Simulation summary

## Ba₂Ag₄Zn₂SiGe (space group Pmn2₁, no. 31), 2/2 superlattice
r2SCAN+SOC results
theoretical bandgap energy: 0.0 eV